Simulation summary

Crystal, Space group, Functional, Result
GaAlS3, Cc, r2SCAN meta-GGA, elastic shear modulus 26.1 GPa; Young modulus 63.2 GPa; lateral contraction ratio ν 0.21; ρ_calc 2.92 g/cc; incompressibility K 35.2 GPa; universal anisotropy index A^U 0.39
LaFeRhGe2, I-4m2, r2SCAN meta-GGA, free-carrier plasma frequency 1.72 eV; rms band velocity at the Fermi level 2.19 ×10⁵ m/s; λ × ρ_0 39.0 ×10⁻¹⁶ Ω m²; lowest plasma frequency ω_p 1.57 eV; maximum plasma frequency 1.98 eV; best-axis ρλ 28.2 ×10⁻¹⁶ Ω m²
MgCrSi2O6, C2/c, HSE06 hybrid DFT, highest Cr on-site moment magnitude within atom-centered spheres 3.17 Bohr magnetons
Mg2MnNbO6, P1, HSE06 hybrid DFT, theoretical E_gap 2.89 eV
K3SrAc2O6, C2/m, r2SCAN meta-GGA, theoretical electronic band gap E_g with SOC included 0.00 eV
LiCo(CO3)(PO4), P2_1, r2SCAN+U, "m_h* along b 2.1 m_e; a-axis hole mass m_h,a 14 m_e"
CsTaWO6, Imma, r2SCAN meta-GGA, "m_h* along b 1.4 m_e; c-axis hole mass m_h,c 2.8 m_e; a-axis hole mass m_h,a 5.1 m_e"
TiRh4Zn3, I4/mmm, r2SCAN meta-GGA, ΔH_f -0.67 eV per atom
Ba2NbMoN5, Cmc2_1, r2SCAN meta-GGA, ΔH_f -0.99 eV per atom
HfTi2Si, Cmcm, r2SCAN meta-GGA, DOS at E_F with SOC 0.86 per eV per atom; E_coh (SOC) 5.53 eV per atom
BaRu(BO3)2, R-3, r2SCAN meta-GGA, barium 5p occupation number per atom 5.9; occupied Ba 5p band center relative to the valence band maximum -12.19 eV; ruthenium 4d occupation number per atom 5.8; occupied Ru 4d band center relative to the valence band maximum -3.89 eV; boron 2p occupation number per atom 1.0; occupied B 2p band center relative to the valence band maximum -6.29 eV
Ta2NiB3, Fmmm, r2SCAN meta-GGA, DOS at E_F with SOC 0.15 per eV per atom; E_coh (SOC) 7.03 eV per atom
Rh5CuZn6, Immm, r2SCAN meta-GGA, bandwidth of hyperbolic dispersion 0.00 eV; average imaginary part of the interband relative permittivity (800–2500 nm) 24
MgMnO2, R-3m, r2SCAN+U, B/G ratio 1.73; longitudinal acoustic velocity 7.95 km s⁻¹; speed of sound (transverse waves) 4.54 km s⁻¹; mean sound speed 5.05 km s⁻¹; Debye temperature θ_D 694 K; minimum lattice thermal conductivity 2.0 W/m-K
Ba2Pt2Cu, Immm, r2SCAN meta-GGA, elastic shear modulus 23.2 GPa; Young modulus 62.0 GPa; lateral contraction ratio ν 0.33; ρ_calc 9.63 g/cc; incompressibility K 61.9 GPa; universal anisotropy index A^U 0.55
PdS2Cl6, P-1, HSE06 hybrid DFT, theoretical E_gap 2.83 eV